DFT results

crystal & symmetry & case & theory & remark & result \\
\hline
Ge3Si11C2 & P1 & - & PBEsol & doubtful: it relaxed to a cell whose proportions differ from the given one's by over 8% & density of electronic states g(E) within roughly 0.4 eV on either side of the Fermi level 0.129 states/eV per atom \\
tetragonal RbLaSiC$_{4}$N$_{8}$ & I$\bar{4}$, no. 82 & neutral Va$_{\mathrm{N}}$ (3-fold site), 30-atom supercell & r2SCAN+rVV10 & - & net magnetic moment of the simulation cell (spin only) 1 μ_B; largest local magnetic moment (spin contribution) 0.180 μ_B \\
TiAl2 & Pmmn & (100) surface, 7.7 Å film & LDA & - & density of electronic states g(E) within roughly 0.2 eV on either side of the Fermi level 0.912 states/eV per atom \\
tetragonal Nb$_{5}$WMn$_{4}$(110) & P4/mmm, no. 123 & 8.7 Å thick film & optB88-vdW & - & density of electronic states g(E) within roughly 0.2 eV on either side of the Fermi level 0.871 states/eV per atom; spin polarization P close to the Fermi level -18.86 %; largest local magnetic moment (spin contribution) 2.386 μ_B \\
BaPb$_{3}$ & - & slab model of the (0001) surface, with a thickness of about 14 Å & HISS & - & vacuum work function 3.22 eV \\
trigonal Zr$_{3}$TaW$_{8}$ & P3m1, no. 156 & - & HSE06 & - & calculated energy band gap 0.00 eV \\
SrNiTeO6 & P312 & neutral Ar interstitial, 27-atom cell, from the pure elements & PBEsol & - & formation enthalpy 3.68 eV \\
monoclinic HgMoO$_{4}$ & C2/c, no. 15 & neutral Mo$_{\mathrm{Hg}}$, 24-atom supercell & PBEsol & doubtful: the moment doesn't fit the electron count, so bands are partly filled on this k-mesh & net magnetic moment of the simulation cell (spin only) 2.356 μ_B; largest local magnetic moment (spin contribution) 1.023 μ_B \\